First-principles data

compound; symmetry; functional; density of states within about 0.4 eV of the Fermi level [states/eV per atom]; energy of mixing from Rh2NiAl3 and Pt2NiAl3 in the P4/mmm structure [meV/atom]
PtRh₃Ni₂Al₆; I4mm; r2SCAN+rVV10; 0.375; -1.923